{"compound": "(010) PtSTe surface", "space_group": "P2_1/m, #11", "system": "13.6 Å thick", "method": "HSE", "remark": "doubtful: it includes the strain energy of another functional's geometry", "surface energy γ [J/m²]": 0.94}
{"compound": "ZrTa4Nb3N8", "space_group": "P3m1", "system": "C substituting for N (site 7 of 8), 4.17% C", "method": "r²SCAN", "average DOS within approximately ±0.4 eV of the Fermi level [states/eV per atom]": 0.260}